## Sc3MoN4 [P-1]
r2SCANh results
theoretical band gap: 0.3 eV

## Li2Sn2Se3 [C2/c]
G0W0 with spin-orbit coupling results
theoretical band gap: 1.2 eV

## AgBTeS [Cc]
HSE06 results
theoretical band gap: 1.8 eV

## Ag2ZnIn2S5 [Cm]
HSE06 results
theoretical band gap: 1.2 eV

## Rb2Zn3S4 [Ibam]
DD-r2SCANH with spin-orbit coupling results
theoretical band gap: 4.8 eV

## WO3 [P21/c]
r2SCANh results
theoretical band gap: 3.1 eV
expt.: WO3 (phase not stated): band gap 2.7 eV (indirect, approximate)

## Be2GeSiN4 [Pc]
r2SCAN results
theoretical band gap: 5.2 eV

## Mg2CdZn2Te5 [I-4m2]
HSE06 results
theoretical band gap: 2.2 eV

## chalcopyrite ZnSiAs2 [I-42d]
r2SCANh results
theoretical band gap: 1.9 eV
expt.: band gap 1.75 eV

## Hg2SiSe4 [I-42m]
HSE06 results
theoretical band gap: 1.6 eV

## ZrSnO4 [Cmmm], start: r²SCAN
GW (G₀W₀@r2SCAN) results
theoretical band gap: 4.4 eV

## Pd12Te [R-3]
PBEsol results
theoretical band gap: 0.0 eV

## Cd2ZnO3 [Imm2]
DD-RSH-CAM with spin-orbit coupling results
theoretical band gap: 1.8 eV

## LiCdAlTe3 [Cm]
HSE06 results
theoretical band gap: 2.2 eV

## KNaS [Pnma]
HSE06 results
theoretical band gap: 3.7 eV

## Ba3IrO6 [C2/m]
HSE06 results
theoretical band gap: 1.9 eV